V₂Mn (I4/mmm) | r2SCAN | max. atomic-sphere spin moment ms 1.21 Bohr magnetons
Cu3OF5 (P-1) | r2SCAN | max. atomic-sphere spin moment ms 1.04 Bohr magnetons
Y2W2O7 (C2/m) | r2SCAN+U | max. atomic-sphere spin moment ms 1.46 Bohr magnetons
BiMn₂PaO₈ (I-4m2) | r2SCAN+U | max. atomic-sphere spin moment ms 2.48 Bohr magnetons
Ba₅Ti₄MoO₁₅ (Cmmm) | r2SCAN+U | max. atomic-sphere spin moment ms 1.09 Bohr magnetons
MoFe₂Rh₅ (I4/mmm) | r2SCAN | max. atomic-sphere spin moment ms 3.26 Bohr magnetons
Nb₆Mn₅Fe (Immm) | r2SCAN | max. atomic-sphere spin moment ms 1.79 Bohr magnetons
Mn₃Ga₂O₈ (C2/m) | r2SCAN+U | max. atomic-sphere spin moment ms 3.29 Bohr magnetons